Calculated properties

At the BEEF-vdW on rescaled rev-vdW-DF2 geometries level, W in place of one Ti atom 2.2 Å below the TiN(100) surface (remark: the same calculation in rev-vdW-DF2 missed its lab check on pure metals) shows a substitution energy (W taken from solid W, Ti returned to solid Ti) of 3.40 eV and a segregation energy (from the like site 4.2 Å deep, negative if this site is favored) of -0.16 eV.
At the rev-vdW-DF2 level, substitutional Cl at a top-layer Al site of the Al/Ir-terminated IrAl(110) surface (off-site relaxation of Cl) (remark: this method missed its lab check on pure metals) shows a substitution energy (Cl taken from gaseous HCl minus ½ H2, Al returned to solid Al) of 2.00 eV and a segregation energy (from the like site 4.4 Å deep, negative if this site is favored) of -4.90 eV.
At the BEEF-vdW on rescaled rev-vdW-DF2 geometries level, substitutional As on one Al site 5.4 Å below the Al-terminated Al3Ti(110) surface (remark: the same calculation in rev-vdW-DF2 missed its lab check on pure metals) shows a substitution energy (As taken from gaseous AsH3 minus 3/2 H2, Al returned to solid Al) of -0.80 eV.
According to BEEF-vdW on rescaled rev-vdW-DF2 geometries, a single As-for-Si substitution 0.5 Å deep in the Si/Ti-terminated C54-TiSi2(131) slab (a < b < c setting) (remark: the same calculation in rev-vdW-DF2 missed its lab check on pure metals) has a substitution energy (As taken from gaseous AsH3 minus 3/2 H2, Si returned to solid Si) of -1.02 eV and a segregation energy (from the like site 4.6 Å deep, negative if this site is favored) of -0.39 eV.
At the RPBE on rescaled rev-vdW-DF2 geometries level, Cu in place of one Ni atom 3.4 Å below the ferromagnetic Ni(100) surface (remark: the same calculation in rev-vdW-DF2 missed its lab check on pure metals) shows a substitution energy (Cu taken from solid Cu, Ni returned to ferromagnetic solid Ni) of 0.18 eV and a segregation energy (from the like site 5.2 Å deep, negative if this site is favored) of 0.02 eV.
According to RPBE on rescaled rev-vdW-DF2 geometries, Br-doped stepped Mo(321) (one dopant atom on the Mo site 2.3 Å below the surface) (remark: the same calculation in rev-vdW-DF2 missed its lab check on pure metals) has a substitution energy (Br taken from gaseous HBr minus ½ H2, Mo returned to solid Mo) of 4.43 eV and a segregation energy (from the like site 4.0 Å deep, negative if this site is favored) of 0.20 eV.
According to BEEF-vdW on rescaled rev-vdW-DF2 geometries, a single substitutional N impurity in the surface plane of Ru(10-10) (off-site relaxation of N) (remark: the same calculation in rev-vdW-DF2 missed its lab check on pure metals; metastable, as the impurity lies lower away from the site) has a substitution energy (N taken from gaseous NH3 minus 3/2 H2, Ru returned to solid Ru) of 1.54 eV and a segregation energy (from the like site 4.6 Å deep, negative if this site is favored) of -2.58 eV.
According to RPBE on rescaled rev-vdW-DF2 geometries, In_Ir in Ir(111) (site depth 4.4 Å) (remark: the same calculation in rev-vdW-DF2 missed its lab check on pure metals) has a substitution energy (In taken from gaseous InH3 minus 3/2 H2, Ir returned to solid Ir) of -0.82 eV.